First-principles data

Calculations on the initial uptake of MoCl5 after the inhibitor benzenethiol (100 Pa; a layer with a one-molecule gap in each cell wherever it stays) on bare W(110) versus amorphous Si₃N₄ with 4.3 NH₂ and 4.3 NH per nm² (precursor at 10 Pa) with transition-state theory on rev-vdW-DF2//r²SCAN+rVV10 (no better than guessing on published processes) (remark: this method missed its lab check on sticking probabilities; first steps on ideal surfaces, not a film's selectivity; one patch of a glass that a learned potential made; the slab has a lower form; this approach missed its lab check on selectivity; uptake on Si3N4 may be too high; uptake on W(110) is rough) yield a log10 of the ratio of the uptake rate on W(110) to that on Si₃N₄ at 250 °C of 0.0, a log10 of the ratio of the uptake rate on W(110) to that on Si₃N₄ at 400 °C of 0.5 and a log10 of the ratio of the uptake rate on W(110) to that on Si₃N₄ at 550 °C of 2.4.